Simulation summary

formula  system  theory  remark  E_ads of the molecule (negative = bound) [eV]
hydroxylated monoclinic ZrO2 (-111) surface with a bridging OH density of 4.5 nm⁻²  tricarbonyl(trimethylenemethane)ruthenium adsorbed on a full inhibitor layer of acetic acid (bound by AcOH + OH* → C2H3O2* + H2O; 4.5 per nm²), lateral cell area: 1.33 nm²  optB88-vdW//r²SCAN+rVV10  not checked against measurements  -0.89
Ru(0001) (clean surface)  tetrakis(tert-butoxo)hafnium adsorbed on a full inhibitor layer of 3-hexyne (bound by hexyne → C6H9* + ½ H2; 3.2 per nm²), less one molecule per cell,, lateral cell area: 1.57 nm²  rev-vdW-DF2//r²SCAN+rVV10  not checked against measurements  -0.74
α-cristobalite SiO2(101) with 4.9 NH2 per nm²  RuO4 adsorbed, 1.63 nm² cell  optB88-vdW//r²SCAN+rVV10  not checked against measurements; the slab has a lower form; the surface is metastable, as it has a lower form  -0.50
amorphous Si3N4 film surface with NH2 and NH site densities of 4.3 and 4.3 nm⁻², respectively  MoO2Cl2 adsorbed on a full inhibitor layer of butylamine (bound by BuNH2 → C4H11N*; 1.7 per nm²), lateral cell area: 1.16 nm²  HSE06-D3(BJ)//r²SCAN+rVV10  not checked against measurements; one patch of a glass that a learned potential made; the slab has a lower form  -1.96
amorphous Al2O3 with 7.2 OH/nm²  MoO2Cl2 adsorbed on a full inhibitor layer of aniline (bound by aniline + OH* → C6H6N* + H2O; 4.5 per nm²), lateral cell area: 1.11 nm²  HSE06-D3(BJ)//r²SCAN+rVV10  not checked against measurements; one patch of a glass that a learned potential made; the slab has a lower form  -0.38
disordered RuO2 adlayer on Ru(0001) with surface OH coverage of 3.8 per nm² (model of native RuOx on Ru)  tricarbonyl(trimethylenemethane)ruthenium adsorbed, lateral cell area: 1.57 nm²  r²SCAN+rVV10  not checked against measurements; includes a change of the surface's moments; one patch of a glass that a learned potential made; the adsorbed molecule has a nearly broken bond  -1.14
amorphous WO3 with 4.1 × 10¹⁴ OH/cm² (model of W native oxide)  bis(ethylcyclopentadienyl)ruthenium adsorbed on a full inhibitor layer of butylphosphonic acid (bound by BuPO3H2 + OH* → PC4H10O3* + H2O; 1.4 per nm²), less one molecule per cell,, lateral cell area: 1.46 nm²  optB88-vdW//r²SCAN+rVV10  not checked against measurements; one patch of a glass that a learned potential made  -1.65
Cu(111) (clean surface)  trimethylaluminium adsorbed, lateral cell area: 0.88 nm²  r²SCAN+rVV10  -  -1.10
Mo(110) (clean surface)  MoCl5 adsorbed on a full inhibitor layer of trichloro(propyl)silane (bound by Si(nPr)Cl3 → SiC3H7* + 3 Cl*; 2.0 per nm²), lateral cell area: 1.54 nm²  optB88-vdW//r²SCAN+rVV10  not checked against measurements; the inhibitors move aside, over an unknown barrier  -1.85
W(110) (clean surface)  (tert-butylimido)tris(dimethylamido)tantalum adsorbed on a full inhibitor layer of (dimethylamino)trimethylsilane (bound by SiMe3(NMe2) → SiC5H14N* + ½ H2; 2.0 per nm²), less one molecule per cell,, lateral cell area: 1.48 nm²  r²SCAN+rVV10  not checked against measurements  -2.19
TiN (100), bare  octylphosphonic acid adsorbed, lateral cell area: 1.78 nm²  r²SCAN+rVV10  not checked against measurements; crowded by its periodic images; the adsorbed molecule has all but reacted  -2.24
amorphous Ta2O5 with 4.7 OH/nm²  H2 adsorbed on a full inhibitor layer of (dimethylamino)trimethylsilane (bound by SiMe3(NMe2) + H* → SiC3H9* + C2H7N; 3.9 per nm²), lateral cell area: 1.27 nm²  r²SCAN+rVV10  this method missed its lab check on layers' densities and losses; one patch of a glass that a learned potential made; the slab has a lower form  -0.06
bare Si0.5Ge0.5(100), with buckled dimers (p(2×2))  Ge2H6 adsorbed, 1.22 nm² cell  optB88-vdW//r²SCAN+rVV10  not checked against measurements; one random arrangement of the alloy  -0.69
amorphous InGaZnO4 with 6.9 OH per nm²  butanethiol adsorbed, 1.16 nm² cell  optB88-vdW//r²SCAN+rVV10  not checked against measurements; one patch of a glass that a learned potential made; the slab has a lower form  -1.04
amorphous HfO2 with 6.7 OH per nm²  trichloro(cyclopentadienyl)hafnium adsorbed on a full inhibitor layer of bis(dimethylamino)dimethylsilane (bound by SiMe2(NMe2)2 + H* → SiC4H12N* + C2H7N; 1.7 per nm²), less one molecule per cell,, 1.19 nm² cell  HSE06-D3(BJ)//r²SCAN+rVV10  not checked against measurements; includes a rearrangement of the surface; one patch of a glass that a learned potential made  -1.63
amorphous TiO2 with 4.1 OH/nm²  tricarbonyl(trimethylenemethane)ruthenium adsorbed on a full inhibitor layer of acetylacetone (enol) (bound by Hacac + OH* → C5H7O2* + H2O; 2.0 per nm²), less one molecule per cell,, lateral cell area: 1.46 nm²  r²SCAN+rVV10  not checked against measurements; one patch of a glass that a learned potential made  -0.79
a-MoO3 with 4.1 OH/nm² (Mo native oxide model)  tetrakis(dimethylamido)hafnium adsorbed on a full inhibitor layer of butanethiol (bound by BuSH + OH* → C4H9S* + H2O; 4.1 per nm²), less one molecule per cell,, lateral cell area: 1.46 nm²  rev-vdW-DF2//r²SCAN+rVV10  not checked against measurements; one patch of a glass that a learned potential made  -0.87